DFT results

Within GGA-PBEsol, W2NbCN2 (Imm2, #44) (using the Ta2NbCN2 cell parameters) is found to have an average DOS within approximately ±0.4 eV of the Fermi level of 0.378 states/eV per atom.

PtSi2 (Fm-3m, #225) was studied in LDA, where its average DOS within approximately ±0.4 eV of the Fermi level equals 0.317 states/eV per atom.

Within r²SCAN, HfTiTa2Ge2 (P4mm, #99) is found to have an average DOS within approximately ±0.4 eV of the Fermi level of 0.463 states/eV per atom, a highest Γ-point phonon frequency of the simulation cell of 257.4 1/cm and a ΔH_mix relative to HfTaGe (P4/nmm) and TiTaGe (P4/nmm) of 9.458 meV/atom.

Within r²SCAN, HfMn2Pt9 (P-3m1, #164) is found to have an average DOS within approximately ±0.4 eV of the Fermi level of 0.639 states/eV per atom, a spin polarization near EF of 15.53 %, a GH of 94.66 GPa, a Young's modulus (Voigt–Reuss–Hill average) of 250.2 GPa, a C11 of 374.1 GPa and a C12 of 173.1 GPa.

Sn5Ge4Pb3 (Cm, #8) was studied in r²SCAN, where its average DOS within approximately ±0.4 eV of the Fermi level equals 0.162 states/eV per atom.

CaZn2AlGa (F222, #22) was studied in HSE06, where its average DOS within approximately ±0.4 eV of the Fermi level equals 0.301 states/eV per atom, its highest Γ-point phonon frequency of the simulation cell equals 261.9 1/cm and its ΔH_mix relative to CaZn2Al2 (I4/mmm) and CaZn2Ga2 (I4/mmm) equals -2.150 meV/atom.

Within optPBE-vdW, ZrNb2TaS8 (P3m1, #156) is found to have an average DOS within approximately ±0.4 eV of the Fermi level of 0.576 states/eV per atom.

titanium nitride was studied in r²SCAN, where its average DOS within approximately ±0.4 eV of the Fermi level equals 0.409 states/eV per atom and its highest Γ-point phonon frequency of the simulation cell equals 566.2 1/cm.

NbMoS4 (Pm, #6) was studied in LDA, where its average DOS within approximately ±0.4 eV of the Fermi level equals 0.541 states/eV per atom.

CaNi3Al2 (P6/mmm, #191) was studied in HSE06, where its average DOS within approximately ±0.4 eV of the Fermi level equals 0.272 states/eV per atom.

Within r²SCAN, Ta2Ru6Al3Zn (I4mm, #107) is found to have an average DOS within approximately ±0.4 eV of the Fermi level of 0.499 states/eV per atom and a highest Γ-point phonon frequency of the simulation cell of 367.7 1/cm.

Ta8AlGaGe2 (P422, #89) ((001) in-plane biaxial strain of -1.2%) was studied in GGA-PBEsol, where its average DOS within approximately ±0.4 eV of the Fermi level equals 0.577 states/eV per atom, its E_strain equals 5.444 meV/atom and its average in-plane normal stress (+ tensile, − compressive) equals -4.221 GPa.